Simulation summary

- MnTe (Cmc2_1), (100) plane strained biaxially by -1.2%: DFT (LDA) computed Eg 1.2 eV [measured: unstrained MnTe (NiAs type, P63/mmc): optical gap 1.3 eV (approximate value)]
- Pb2Nb2O7 (C2/m): GW (G₀W₀@r²SCAN) (remark: doubtful: the step to a band edge, which was taken from another method's bands, may not hold here) computed Eg 4.1 eV
- antiperovskite Sr3PbO, (110) plane strained biaxially by +2%: DFT-PBEsol (remark: without LO-TO splitting) highest phonon wavenumber at q = 0 (without LO–TO splitting) 234 cm-1
- PbHg4Se4Te (I-4m2): MACE-MPA-0 (machine-learned potential) average volume per atom 34 Å3/atom